Formula	Symmetry	System	Functional	Instantaneous local magnetic moment along one axis from DMFT on the frontier bands [μ_B]
CaMoO3	Pnma, #62	bands: r2scan, kelvin: 600	r²SCAN+DMFT on the frontier bands at 600 K	1.64
MgTi2O4	I41/a	-	r²SCAN+DMFT on the frontier bands at 600 K	1
Li2RuTaO6	Pc, #7	bands: r2scan, kelvin: 600	r²SCAN+DMFT on the frontier bands at 600 K	2.92
Ga4VO8	C2/m, #12	-	r²SCAN+DMFT on the frontier bands at 600 K	1
Na4SrLa3Ta2V6O24	R32, #155	u: 2.9, j: 0.36, bands: r2scan, kelvin: 600	r²SCAN+DMFT on the frontier bands at 600 K with U = 2.9 eV and J = 0.36 eV	1.13
Ruddlesden-Popper Sr3Mo2O7	-	bands: r2scan, kelvin: 600	r²SCAN+DMFT on the frontier bands at 600 K	1.55
Ca2MoO4	Pbca	bands: r2scan, kelvin: 600	r²SCAN+DMFT on the frontier bands at 600 K	1.97
AcVO3	Imma, #74	bands: r2scan, kelvin: 600	r²SCAN+DMFT on the frontier bands at 600 K	1.98
2H-VS2	P63/mmc	bands: r2scan, kelvin: 600	r²SCAN+DMFT on the frontier bands at 600 K	0.98
La2MgMoO6	P21/c, #14	bands: r2scan, kelvin: 600	r²SCAN+DMFT on the frontier bands at 600 K	1.99
perovskite LaTiO3	Pnma, #62	bands: r2scan, kelvin: 600	r²SCAN+DMFT on the frontier bands at 600 K	1
Sr7Ta4V2O21	R32, #155	u: 4.2, j: 0.47, bands: r2scan, kelvin: 600	r²SCAN+DMFT on the frontier bands at 600 K with U = 4.2 eV and J = 0.47 eV	1